Calculated properties

CsNaCoBr4 (P21/m)
functional: r²SCAN+U+rVV10
mean Bader basin volume (Cs): 39.0 Å³
mean Bader basin volume (Na): 10.4 Å³
mean Bader basin volume (Co): 13.4 Å³
mean Bader basin volume (Br): 40.9 Å³

Ca2YZn4Ge4 (Immm)
functional: r²SCAN
mean Bader basin volume (Ca): 14.2 Å³
mean Bader basin volume (Y): 17.1 Å³
mean Bader basin volume (Zn): 18.1 Å³
mean Bader basin volume (Ge): 25.2 Å³

Li$_{5}$CoF$_{8}$ (Cmmm, no. 65)
functional: r²SCAN+U
mean Bader basin volume (Li): 2.9 Å³
mean Bader basin volume (Co): 6.8 Å³
mean Bader basin volume (F): 13.9 Å³

Ba2AgGaN (P21/m)
functional: r²SCAN+rVV10
mean Bader basin volume (Ba): 29.5 Å³
mean Bader basin volume (Ag): 36.0 Å³
mean Bader basin volume (Ga): 21.5 Å³
mean Bader basin volume (N): 19.1 Å³

Sc$_{2}$CH$_{2}$ (P$\bar{3}$m1, no. 164)
functional: r²SCAN
mean Bader basin volume (Sc): 9.9 Å³
mean Bader basin volume (C): 17.3 Å³
mean Bader basin volume (H): 8.4 Å³

Ru$_{2}$Rh$_{5}$Pt$_{5}$ (C2/m, no. 12)
functional: r²SCAN
mean Bader basin volume (Ru): 13.2 Å³
mean Bader basin volume (Rh): 13.6 Å³
mean Bader basin volume (Pt): 15.6 Å³

LaTaRh$_{2}$Sb$_{2}$ (Pmn2$_{1}$, no. 31)
functional: r²SCAN
mean Bader basin volume (La): 22.2 Å³
mean Bader basin volume (Ta): 16.1 Å³
mean Bader basin volume (Rh): 21.6 Å³
mean Bader basin volume (Sb): 27.2 Å³

FrPdIO$_{6}$ (P312, no. 149)
functional: r²SCAN
mean Bader basin volume (Fr): 42.0 Å³
mean Bader basin volume (Pd): 11.3 Å³
mean Bader basin volume (I): 8.9 Å³
mean Bader basin volume (O): 15.2 Å³